DFT results

At the PBEsol level, Cd₃Zn₂Te₄Se [Cm, monoclinic] (3 GPa) shows a calculated smallest valence-to-conduction band gap at the same k-point of 0.785 eV. According to rigid-ion Morse (force field), tetragonal SrSnO₃ [I4/mcm, tetragonal] ((001) plane strained biaxially by -1.5%) has a strain-induced change in total energy of 5.276 meV/atom and an average in-plane stress (σxx + σyy)/2 (tensile > 0) of -4.258 GPa. According to LMBJ, RaVF₆ (radium vanadium fluoride) [R3̄m, rhombohedral] (remark: doubtful) has a me* of 7.25 m0. At the PBEsol level, Ti₂MoN₃ (titanium molybdenum nitride) [Immm, orthorhombic] (12 GPa) shows a calculated band-gap energy of 0.00 eV. According to HSE06, Pt₇Ag intermetallic [Fm3̄m, cubic] has a min. optical phonon freq. at Γ (imag. as negative) of 86.99 1/cm. At the PBEsol level, CaRhCoP2 [I-4m2] shows a density of states within about 0.2 eV of the Fermi energy of 0.630 states/eV per atom, a spin polarization near the Fermi level of 12.14 %, an arithmetic mean of the Voigt and Reuss shear moduli of 79.12 GPa, an E_Hill of 197.2 GPa, an elastic tensor component C11 of 227.8 GPa and an elastic tensor component C12 of 64.85 GPa. According to vdW-DF2, AlB2-type VB2 [P6/mmm] has a density of states within about 0.4 eV of the Fermi energy of 0.395 states/eV per atom. According to r²SCAN, Ti₃MoPd₂ intermetallic [P3̄m1, trigonal] has an a of 4.456 Å, a lattice parameter c of 10.85 Å, a theoretical density of 8.056 g cm⁻³, a mean distance to the closest neighbouring atom of 2.669 Å, a distance from palladium to the closest atom in its first coordination shell of 2.665 Å and a maximum first-shell Pd–neighbour separation r_max of 2.759 Å. At the rVV10 level, C₂₀H₁₈ [C2, monoclinic] shows a me* of 3.16 m0. At the r2SCAN+D3(BJ) level, ZrSn₂S₃Se₃ [Cm, monoclinic] shows a mean atomic volume of 24.7 Å3/atom. At the WC level, BaCo₂Cl₆ (barium cobalt chloride) [P3̄1m, trigonal] shows a net spin moment of 0.67 Bohr magnetons per atom. At the SCAN level, YbH₄N₂ [I4₁/amd, tetragonal] (remark: doubtful: it includes the strain energy of another functional's geometry) shows an E_form of -0.78 eV per atom.